Task: estimate the r2SCAN+rVV10//rev-vdW-DF2 result for the bond-breaking step CH3CH(CH3)OH* → CH3C(CH3)OH* + H* on chlorine-precovered iridium (111), 7.8 Cl nm⁻² (supercell area of 1.03 nm²) (remark: the same calculation in rev-vdW-DF2 missed its lab check on clean surfaces' barriers; the layer rearranges into a higher form than its reference, and a lower one may exist; the barrier may be too high, as the path starts above the reactants' lowest state; the search may have missed a lower arrangement of the layer; the barrier may be too low, as DFT didn't follow the whole path).
Answer: barrier height from the adsorbed reactant to the transition state 0.78 eV

Q: What does RPBE//rev-vdW-DF2 give for SiBrI(ads) → SiI(ads) + Br(ads) on C54-TiSi2(131) (Si/Ti termination, a < b < c) (remark: a bond is so stretched that an adsorbate may be little more than its pieces; further bonds break past the saddle)?
A: The barrier height from the adsorbed reactant to the transition state is 0.01 eV.

Q: What does r2SCAN+rVV10//rev-vdW-DF2 give for the reaction Pt(CH3)2(Cp)* → Pt(CH3)2* + (Cp)* on Si-terminated PtSi(011) (axes b < a < c) (remark: the same calculation in rev-vdW-DF2 missed its lab check; the barrier may be too low, as DFT didn't follow the whole path)?
A: The barrier height from the adsorbed reactant to the transition state is 0.24 eV.

Q: What does RPBE//rev-vdW-DF2 give for the reaction TiCpCl3* → Ti(cyclo[CCHCHCHCH])Cl3* + H* on Al-terminated Al3Ti(110) precovered with 17.1 H per nm² (supercell area of 1.4 nm²) (remark: the layer rearranges into a higher form than its reference, and a lower one may exist; the surface itself rearranges; the search may have missed a lower arrangement of the layer; the reactant is unbound in this method, so this means little)?
A: The barrier height from the adsorbed reactant to the transition state is 1.33 eV.

Task: estimate the RPBE//rev-vdW-DF2 result for the reaction RhCl(CO)2* → RhCl(CO)* + CO* on Al/Rh-terminated RhAl(110) precovered with 4.0 C2H5 per nm² (1.01 nm² cell).
Answer: barrier height from the adsorbed reactant to the transition state 0.13 eV, ETS − E(gas-phase reactant) -0.74 eV and transition-state energy relative to that on the clean surface, both referenced to the gas phase 0.93 eV

Task: estimate the r2SCAN+rVV10//rev-vdW-DF2 result for the reaction Si2H6* → 2 SiH3* on Ni/Si-terminated NiSi(111) precovered with 1.9 (Cp) per nm² (supercell area of 1.54 nm²) (remark: the same calculation in rev-vdW-DF2 missed its lab check on clean surfaces' barriers; only an estimate, as no saddle converged).
Answer: barrier height from the adsorbed reactant to the transition state 0.36 eV, reverse activation energy relative to the separately adsorbed products 1.96 eV and ETS − E(gas-phase reactant) -0.10 eV

Task: estimate the RPBE//rev-vdW-DF2 result for NH3* dissociation to NH2* + H* on CO/Mo(321) with 9.0 CO species/nm² (supercell area of 1.11 nm²) (remark: the layer has a lower arrangement that the search missed; the search may have missed a lower arrangement of the layer).
Answer: barrier height from the adsorbed reactant to the transition state 1.33 eV and transition-state energy relative to that on the clean surface, both referenced to the gas phase 0.92 eV

Q: What does r2SCAN+rVV10//rev-vdW-DF2 give for the reaction SiH3CH3* → SiH2CH3* + H* on Ni-terminated δ-Ni2Si(100) (axes b < a < c) precovered with 2.9 CH2CHCH2 per nm² (1.05 nm² cell) (remark: the same calculation in rev-vdW-DF2 missed its lab check on clean surfaces' barriers; the layer rearranges into a higher form than its reference, and a lower one may exist)?
A: The barrier height from the adsorbed reactant to the transition state is 0.00 eV, the reverse activation energy relative to the separately adsorbed products is 0.19 eV, the ETS − E(gas-phase reactant) is -1.51 eV and the transition-state energy relative to that on the clean surface, both referenced to the gas phase is 0.37 eV.

Q: What does RPBE//rev-vdW-DF2 give for the reaction Al(CH3CH(CH2)CH3)F* → Al(CH3CH(CH2)CH3)* + F* on Al/Ru-terminated RuAl(110) (remark: the top lies below the separated reactants or products)?
A: The barrier height from the adsorbed reactant to the transition state is 0.32 eV.

Task: estimate the r2SCAN+rVV10//rev-vdW-DF2 result for Rh(CH2CHCH2)* → Rh* + CH2CHCH2* on the Rh(100) surface (remark: the same calculation in rev-vdW-DF2 missed its lab check; an earlier saddle may be higher).
Answer: barrier height from the adsorbed reactant to the transition state 0.18 eV

Task: estimate the optB88-vdW//rev-vdW-DF2 result for CH3CH2I* dissociation into CH3CHI* + H* on the Ru(0001) surface at an acac coverage of 2.5 nm⁻² (1.59 nm² cell, acac: acetylacetonate) (remark: the same calculation in rev-vdW-DF2 missed its lab check on clean surfaces' barriers; the barrier may be too high, as the path starts above the reactants' lowest state).
Answer: barrier height from the adsorbed reactant to the transition state 1.68 eV, reverse activation energy relative to the separately adsorbed products 0.87 eV and ETS − E(gas-phase reactant) 0.17 eV

Q: What does rev-vdW-DF2 give for the reaction MoO2Cl2* → MoO2Cl* + Cl* on Si-terminated tetragonal MoSi2(112) precovered with 4.0 N(CH3)2 per nm² (1.24 nm² cell) (remark: this method missed its lab check on clean surfaces' barriers; the surface itself rearranges; it may split as it lands; the saddle has no imaginary mode on a rigid slab)?
A: The barrier height from the adsorbed reactant to the transition state is 0.19 eV.

Q: What does r2SCAN+rVV10//rev-vdW-DF2 give for the reaction ScCp2Cl* → ScCp2* + Cl* on Al/Sc-terminated Al3Sc(111) precovered with 6.9 CH3 per nm² (supercell area of 2.03 nm²) (remark: the same calculation in rev-vdW-DF2 missed its lab check on clean surfaces' barriers)?
A: The barrier height from the adsorbed reactant to the transition state is 1.16 eV and the ETS − E(gas-phase reactant) is 0.32 eV.

Task: estimate the RPBE//rev-vdW-DF2 result for the elementary step Pt(acac)2* → Pt(CH3C(O)CHC(CH2)O)(acac)* + H* over Pt(111) (acac: acetylacetonate) (remark: the reactant is unbound in this method, so this means little).
Answer: barrier height from the adsorbed reactant to the transition state 1.07 eV

Task: estimate the RPBE//rev-vdW-DF2 result for PF2(ads) → PF(ads) + F(ads) on CoSi2(110) with mixed Co/Si termination.
Answer: barrier height from the adsorbed reactant to the transition state 0.69 eV

Q: What does optB88-vdW//rev-vdW-DF2 give for the surface reaction cyclo[C(CH3)N(CH3)SiN(CH3)](ads) → SiN(C(CH3)(NCH3))(CH3)(ads) on Ni(111) (remark: the same calculation in rev-vdW-DF2 missed its lab check)?
A: The barrier height from the adsorbed reactant to the transition state is 0.43 eV.